Simulation summary

| Crystal | Case | Method | Remark | E_seg relative to a substitutional site in bulk Cu (negative if bound) [eV] |
|---|---|---|---|---|
| Ta impurity in the Σ27 (115)/[1-10] symmetrical tilt grain boundary of fcc Cu | solute at the Cu site with the most free volume, 1 atom per 1.00 nm² | r²SCAN | this method missed its lab check | -0.57 |